First-principles data

According to GGA-PBEsol, a single Mn adatom on the Rh(110) surface (remark: the same calculation in r2SCAN+rVV10 missed its lab check on barriers) has an Ea for hopping along the fast-diffusion direction of 0.372 eV, an adatom migration barrier for hopping in the second most favorable direction of 1.371 eV and an activation energy for adatom exchange with a surface atom of 0.776 eV. At the r2SCAN+rVV10 level, an adsorbed Au monomer on ML 1T-PtS₂ (remark: this method missed its lab check on barriers; may depend on the cell and k-mesh) shows an Ea for hopping along the fast-diffusion direction of 0.175 eV.